Simulation summary

Q: What does Stillinger-Weber (force field) give for ordered Cd₀.₅Hg₀.₂₅Zn₀.₂₅Se (#6)?
A: The energy relative to the Amm2 ordering is -0.919 meV per atom.

Task: estimate the HSE06 hybrid DFT result for SrLaAgZn (Cm) (remark: doubtful: it includes the strain energy of another functional's geometry).
Answer: energy relative to the Amm2 ordering 1.414 meV per atom

Q: What does HSE06 hybrid DFT give for HfZr₂Pt₂NiAl₃ (#44) (remark: doubtful: it includes the strain energy of another functional's geometry)?
A: The energy relative to the Amm2 ordering is -10.29 meV per atom.

Task: estimate the HSE12s result for Yb₃Ag₂HgGe₃ (#44) (remark: doubtful: it includes the strain energy of another functional's geometry).
Answer: energy relative to the Amm2 ordering 0.647 meV per atom

Q: What does GGA-PBEsol give for ordered Cd₀.₂₅Hg₀.₇₅S₀.₅Te₀.₂₅Se₀.₂₅ (#44) (Imm2 site ordering, fraction of unlike pairs = 50%)?
A: The energy relative to the Amm2 ordering is -6.028 meV per atom.

Q: What does PET-MAD-S 1.6 (machine-learned potential) give for GaSc₂N₃ (#63) (Cmcm site ordering, fraction of unlike pairs = 67%)?
A: The energy relative to the Amm2 ordering is -7.646 meV per atom.

Task: estimate the rev-vdW-DF2 result for ordered ZrI₀.₅Cl₀.₅Br₂ (#8) (Cm site ordering, fraction of unlike pairs = 67%) (remark: doubtful: it relaxed to a cell whose proportions differ from the given one's by over 8%).
Answer: energy relative to the Amm2 ordering 1.375 meV per atom

Task: estimate the r2SCAN meta-GGA result for Y₂FeCoGe₄ (#5) (atomic ordering with C2 symmetry) (remark: doubtful: the cells may differ in a second way, such as a distortion that only some of them made, so their differences needn't come from the stated change).
Answer: energy relative to the Amm2 ordering -2.325 meV per atom

Task: estimate the r2SCAN+SOC result for SrCaPtCuAl₄ (#5) (atomic ordering with C2 symmetry) (remark: doubtful: it includes the strain energy of another functional's geometry).
Answer: energy relative to the Amm2 ordering 2.739 meV per atom

Q: What does MS1 give for ordered Sn₀.₂₅Ge₀.₁₂₅Si₀.₆₂₅ (#44) (remark: doubtful: it includes the strain energy of another functional's geometry)?
A: The energy relative to the Amm2 ordering is 12.37 meV per atom.

Task: estimate the optB88-vdW result for Ta₂V₂CrRh (#8) (remark: doubtful: it includes the strain energy of another functional's geometry).
Answer: energy relative to the Amm2 ordering 12.56 meV per atom

Q: What does PET-OMat-S (machine-learned potential) give for Sc2InGaN4 (Ima2)?
A: The energy relative to the Amm2 ordering is -12.74 meV per atom.

Q: What does HISS give for ordered Nb₂MoSi₁.₅Ge₀.₅ (#8) (remark: doubtful: it includes the strain energy of another functional's geometry)?
A: The energy relative to the Amm2 ordering is 1.595 meV per atom.

Task: estimate the BEEF-vdW result for TaV3Ir2Co4 (Pmc21) (remark: doubtful: it includes the strain energy of another functional's geometry).
Answer: energy relative to the Amm2 ordering -13.02 meV per atom

Task: estimate the r2SCANh result for NaLi₂Ba₃SbBi₂ (#8) (remark: doubtful: it includes the strain energy of another functional's geometry).
Answer: energy relative to the Amm2 ordering 2.696 meV per atom

Q: What does optPBE-vdW give for Ru4PtNi (Cm) (Cm order with 50% unlike pairs) (remark: doubtful: it includes the strain energy of another functional's geometry)?
A: The energy relative to the Amm2 ordering is 1.002 meV per atom.